rev-vdW-DF2 gives NH adsorbed on a (211) iridium surface already carrying 9.1 NH per square nanometer (1.09 nm² cell) a nearest surface Ir distance from adsorbate N of 2.01 angstrom and a N–H bond distance in the adsorbate of 1.03 angstrom.